DFT results

[r2SCAN molecular dynamics] bare wurtzite ZnO(10-10), recoil ejection of Zn from the surface, kick 25° from the outward normal at a random open azimuth to the Zn atom, which has 3 Zn-O bonds to the surface and lies 0.34 Å below the highest atom, 1.34 nm² cell at 0 K, one trajectory after a recoil of 9.671 eV: local magnetic moment in the atomic spheres of the Zn at 11.55 fs = 0.00 μ_B, local magnetic moment in the atomic spheres of the Zn at 22.68 fs = 0.00 μ_B, local magnetic moment in the atomic spheres of the Zn at 35.76 fs = 0.21 μ_B, local magnetic moment in the atomic spheres of the Zn at 51.78 fs = 0.36 μ_B, local magnetic moment in the atomic spheres of the Zn at 72.76 fs = 0.32 μ_B, local magnetic moment in the atomic spheres of the Zn at 102.76 fs = 0.11 μ_B